Computed values

When gaseous WCp2H2 (name: bis(cyclopentadienyl)dihydridotungsten) is calculated with binary-encounter-Bethe (BEB) theory on G0W0 levels//ωB97X-D3(BJ) (remark: not checked against measurements), the total EI cross section (8 eV) is 0.790 Å², the total EI cross section (10 eV) is 1.94 Å², the total EI cross section (12 eV) is 4.39 Å², the total EI cross section (15 eV) is 8.45 Å², the total EI cross section (20 eV) is 15.4 Å² and the total EI cross section (30 eV) is 24.9 Å².
When gaseous Co(NH2)(cod) (name: amido(1,5-cyclooctadiene)cobalt) is calculated with binary-encounter-Bethe (BEB) theory on Hartree-Fock orbitals with an ωB97M-V threshold (remark: not checked against measurements), the total EI cross section (8 eV) is 0.261 Å², the total EI cross section (10 eV) is 0.886 Å², the total EI cross section (12 eV) is 1.83 Å², the total EI cross section (15 eV) is 3.93 Å², the total EI cross section (20 eV) is 8.49 Å² and the total EI cross section (30 eV) is 15.7 Å².
When gaseous ZrF(OH)2 (name: fluorodihydroxozirconium) is calculated with binary-encounter-Bethe (BEB) theory on G0W0 levels//ωB97X-D3(BJ) (remark: not checked against measurements), the total EI cross section (8 eV) is 0.198 Å², the total EI cross section (10 eV) is 0.544 Å², the total EI cross section (12 eV) is 0.830 Å², the total EI cross section (15 eV) is 1.84 Å², the total EI cross section (20 eV) is 3.84 Å² and the total EI cross section (30 eV) is 6.60 Å².
We ran binary-encounter-Bethe (BEB) theory on G0W0 levels//ωB97X-D3(BJ) on gaseous OsMe (name: methylosmium) (remark: not checked against measurements) and found that its total EI cross section (8 eV) is 0.198 Å², its total EI cross section (10 eV) is 0.998 Å², its total EI cross section (12 eV) is 2.15 Å², its total EI cross section (15 eV) is 3.87 Å², its total EI cross section (20 eV) is 6.42 Å² and its total EI cross section (30 eV) is 9.35 Å².
We ran binary-encounter-Bethe (BEB) theory on G0W0 levels//ωB97X-D3(BJ) on gaseous In(EtCp)Me2 (name: (ethylcyclopentadienyl)dimethylindium) (remark: not checked against measurements) and found that its total EI cross section (8 eV) is 0.0374 Å², its total EI cross section (10 eV) is 1.04 Å², its total EI cross section (12 eV) is 2.33 Å², its total EI cross section (15 eV) is 5.60 Å², its total EI cross section (20 eV) is 12.1 Å² and its total EI cross section (30 eV) is 21.3 Å².